{"formula": "amorphous La2Hf2O7", "case": "reaction La-O + HCl → La-Cl + H-O of one molecule with one La-O bond, at one 2.41 Å bond picked for a low transition state and for a low product, with the attacked La bonded to 6 O, and the leaving O to 1 Hf and 2 La at angles of 86° and 117° to the bond, in the product", "xc": "r²SCAN+rVV10", "remark": "a learned potential made the glass; other bonds change too; the molecule falls apart with no barrier; the attacked bond doesn't fully break", "d(La–O) between the attacked and leaving atoms [angstrom]": 2.89, "distance between the attacked La and the Cl of the molecule [angstrom]": 3.22, "d(Cl_molecule–H_transferred) [angstrom]": 3.54, "distance between the leaving-group oxygen and the transferring hydrogen [angstrom]": 0.99}
{"formula": "glassy LaAlO3", "case": "reaction La-O + HBr → La-Br + H-O of one molecule with one La-O bond, at one 2.36 Å bond picked as typical, with the attacked La bonded to 8 O, and the leaving O to 4 La at angles of 106°, 106° and 112° to the bond, in the product", "xc": "r²SCAN+rVV10", "remark": "a learned potential made the glass; other bonds change too; the molecule falls apart with no barrier; the attacked bond doesn't fully break", "d(La–O) between the attacked and leaving atoms [angstrom]": 2.51, "distance between the attacked La and the Br of the molecule [angstrom]": 3.34, "d(Br_molecule–H_transferred) [angstrom]": 3.05, "distance between the leaving-group oxygen and the transferring hydrogen [angstrom]": 1.02}